{"formula": "Ga dangling bond (backed by two As and one O) with Si in place of the Ga near the interface of Al2O3 on Ga-terminated GaAs(001)", "case": "interface 1 (cation-terminated upper (001) face of GaAs under Al2O3), 0.7 Å into GaAs", "xc": "HSE06 hybrid DFT", "remark": "one site in one model", "net spin magnetic moment in charge state +1 [Bohr magnetons]": 1, "shortest bond distance from the Si atom, to a neighbouring O, charge state +1 [angstrom]": 1.678, "q_IAO(Si), charge state +1 [e]": 0.67, "largest atomic Hirshfeld spin population, on Si, charge state +1 [Bohr magnetons]": 0.51}
{"formula": "Hf-site Ga near the a-HfO2/a-In3GaZn2O8 interface", "case": "within a-HfO2, 1.4 Å beyond interface 1, first shell of 6 O", "xc": "HSE06 hybrid DFT", "remark": "one site in one model", "net spin magnetic moment in charge state -1 [Bohr magnetons]": 0.00, "shortest bond distance from the Ga atom, to a neighbouring O, charge state -1 [angstrom]": 1.901, "q_IAO(Ga), charge state -1 [e]": 1.06}
{"formula": "one H atom on free-standing monolayer 1H-WSe2 with one Se vacancy in the upper face", "case": "at the transition state for passing through", "xc": "r2SCAN+rVV10", "remark": "the highest hop lies on one face, not in the crossing", "total spin moment Ms [Bohr magnetons]": 1}
{"formula": "near-interface O vacancy with added NH, for a-Al2O3 on a-InGaZnO4", "case": "d_int = 0.4 Å (in a-Al2O3, from interface #2)", "xc": "HSE06 hybrid DFT", "remark": "one site in one model; the passivant doesn't stay bonded at the defect", "net spin magnetic moment in charge state +5 [Bohr magnetons]": 1, "largest atomic Hirshfeld spin population, on N, charge state +5 [Bohr magnetons]": 0.52}
{"formula": "H_i in the interfacial region of SiO2 on Si(001)", "case": "on the a-SiO2 side, 0.6 Å from interface 1, bonds to Si: 2 at charge +1, 1 at charge -1", "xc": "HSE06 hybrid DFT", "remark": "one site in one model; its rebonding leaves an atom further out short of a bond", "net spin magnetic moment in charge state 0 [Bohr magnetons]": 1, "shortest bond distance from the H atom, to a neighbouring Si, charge state 0 [angstrom]": 1.477, "q_IAO(H), charge state 0 [e]": -0.15, "largest atomic Hirshfeld spin population, on Si, charge state 0 [Bohr magnetons]": 0.48}
{"formula": "extra Ga atom at an interstitial site near the amorphous Al2O3/amorphous InGa3Zn2O8 interface", "case": "1.8 Å past interface 1 into the amorphous InGa3Zn2O8, for q = +3 bound to 4 O, for q = +1 bound to 3 O + 1 Zn", "xc": "HSE06 hybrid DFT", "remark": "one site in one model; its depth differs with its charge", "net spin magnetic moment in charge state +3 [Bohr magnetons]": 0.00, "shortest bond distance from the Ga atom, to a neighbouring O, charge state +3 [angstrom]": 1.795, "q_IAO(Ga), charge state +3 [e]": 1.03}
{"formula": "H interstitial near the o-Hf0.5Zr0.5O2(100)/a-Al2O3 interface", "case": "host a-Al2O3, depth from interface 2: 5.4 Å, bonded neighbors: 1 O at q = +1, 2 Al at q = -1", "xc": "HSE06 hybrid DFT", "remark": "one site in one model", "net spin magnetic moment in charge state +1 [Bohr magnetons]": 0.00, "shortest bond distance from the H atom, to a neighbouring O, charge state +1 [angstrom]": 0.991, "q_IAO(H), charge state +1 [e]": 0.39}
{"formula": "extra H atom at an interstitial site near the amorphous Al2O3/amorphous Si3N4 interface", "case": "host a-Al2O3, depth from interface 2: 0.5 Å, bonded neighbors: 1 O at q = +1, 2 Al at q = -1", "xc": "HSE06 hybrid DFT", "remark": "one site in one model; its depth differs with its charge", "net spin magnetic moment in charge state +1 [Bohr magnetons]": 0.00, "shortest bond distance from the H atom, to a neighbouring O, charge state +1 [angstrom]": 0.974, "q_IAO(H), charge state +1 [e]": 0.39}
{"formula": "one Br guest atom on suspended monolayer graphene with a V2 vacancy in which the 4 rim carbons are replaced by O", "case": "at the saddle point for passage through the sheet", "xc": "HSE06-D3(BJ) on r2SCAN+rVV10 geometries", "remark": "bonds of the sheet break open", "total spin moment Ms [Bohr magnetons]": 1}
{"formula": "interstitial O near the interface of orthorhombic Hf0.5Zr0.5O2(100) on amorphous SiO2", "case": "1.3 Å into the amorphous SiO2 from interface 1, bonded to 1 O + 1 Si at charge 0, bonded to 1 Hf + 1 Si at charge -2", "xc": "HSE06 hybrid DFT", "remark": "one site in one model", "net spin magnetic moment in charge state -2 [Bohr magnetons]": 0.00, "shortest bond distance from the O atom, to a neighbouring Si, charge state -2 [angstrom]": 1.592, "q_IAO(O), charge state -2 [e]": -0.89}
{"formula": "extra O atom at an interstitial site near the amorphous HfO2/amorphous Al2O3 interface", "case": "layer: amorphous HfO2, distance from interface 2: 4.4 Å, bonded atoms: 1 Hf + 2 O (charge +2), 3 Hf (charge -2)", "xc": "HSE06 hybrid DFT", "remark": "one site in one model", "net spin magnetic moment in charge state -1 [Bohr magnetons]": 1, "shortest bond distance from the O atom, to a neighbouring Hf, charge state -1 [angstrom]": 2.261, "q_IAO(O), charge state -1 [e]": -0.55, "largest atomic Hirshfeld spin population, on O, charge state -1 [Bohr magnetons]": 0.67}
{"formula": "H_i near the a-SiO2/1L-MoS2 interface", "case": "0.4 Å on the monolayer MoS2 side of interface 1, bonded to 1 oxygen at charge +1 but to 1 hydrogen at charge -1", "xc": "HSE06+D3(BJ)", "remark": "one site in one model; its depth differs with its charge", "net spin magnetic moment in charge state +1 [Bohr magnetons]": 0.00, "shortest bond distance from the H atom, to a neighbouring O, charge state +1 [angstrom]": 0.987, "q_IAO(H), charge state +1 [e]": 0.41}
{"formula": "an As vacancy near the interface of Al2O3 on In0.5Ga0.5As(110)", "case": "9.1 Å into the In0.5Ga0.5As from interface 2, the lower (110) face of In0.5Ga0.5As against Al2O3, at a site bonded to 2 Ga + 2 In", "xc": "HSE06 hybrid DFT", "remark": "one site in one model", "net spin magnetic moment in charge state +1 [Bohr magnetons]": 0.00, "minimum In–In distance across the vacancy (q = +1) [angstrom]": 3.09}
{"formula": "an O vacancy near the interface of HfSiO4 on Si(001)", "case": "2.9 Å into the amorphous HfSiO4 from interface 2, the lower (001) face of Si against HfSiO4, at a site bonded to 3 Hf", "xc": "HSE06 hybrid DFT", "remark": "one site in one model; the carrier is trapped on other atoms nearby", "net spin magnetic moment in charge state +1 [Bohr magnetons]": 1, "minimum Hf–Hf distance across the vacancy (q = +1) [angstrom]": 3.25, "largest atomic Hirshfeld spin population, on Si, charge state +1 [Bohr magnetons]": 0.44}
{"formula": "one Cl atom on freestanding h-BN monolayer with a Stone–Thrower–Wales defect", "case": "penetration transition state, optimized defect has two distinct faces, one denoted upper", "xc": "HSE06-D3(BJ) on r2SCAN+rVV10 geometries", "remark": "bonds of the sheet break open; new bonds form within the sheet; the guest pulls one of the sheet's atoms from its place; the atom heals the defect", "total spin moment Ms [Bohr magnetons]": 1, "calculated Γ–Γ electronic gap with 72 membrane atoms per supercell [eV]": 3.34}
{"formula": "an As vacancy near the interface of pseudomorphic In0.5Ga0.5P on GaAs(001)", "case": "7.7 Å into the GaAs from interface 1, at a site bonded to 4 Ga", "xc": "HSE06 hybrid DFT", "remark": "one site in one model", "net spin magnetic moment in charge state -1 [Bohr magnetons]": 0.00, "minimum Ga–Ga distance across the vacancy (q = -1) [angstrom]": 2.80}